formula & space group & system & functional & remark & result & measured \\
\hline
C19H14F6N2 & P-1 & pressure: 1.5 GPa & MGGAC & doubtful & reciprocal of the direction-averaged inverse hole effective mass 4.090 mₑ & - \\
InGaS3 & P61 & pressure: 1.5 GPa & GAM & - & reciprocal of the direction-averaged inverse hole effective mass 2.411 mₑ & - \\
AlB4N5 & I-4 & uniaxially strained by +3% along [001] & TASK & - & reciprocal of the direction-averaged inverse hole effective mass 0.565 mₑ & - \\
Sn3Ge3Cl16 & P1 & +4.5% uniaxial strain along [100] & rVV10 & - & reciprocal of the direction-averaged inverse hole effective mass 1.424 mₑ; total energy per atom referenced to zero strain 4.310 meV/atom; uniaxial tensile stress (negative in compression) 1.119 GPa & - \\
C7H3F2N & P21/m & pressure: 1.5 GPa & r2SCAN+D3(BJ)-ATM & doubtful & reciprocal of the direction-averaged inverse hole effective mass 2.621 mₑ & - \\
C18H10F3NO6S4 & P-1 & at 3 GPa & HSE06+D3(BJ) & doubtful & reciprocal of the direction-averaged inverse hole effective mass 2.739 mₑ & - \\
4H-SiC & - & - & GFN1-xTB (tight binding) & - & reciprocal of the direction-averaged inverse hole effective mass 1.050 mₑ & hole mass = 1 m_e (4H, 300 K) \\
C14H4Cl6N4 & P-1 & - & r2SCAN+D3(BJ) & doubtful & reciprocal of the direction-averaged inverse hole effective mass 3.868 mₑ & - \\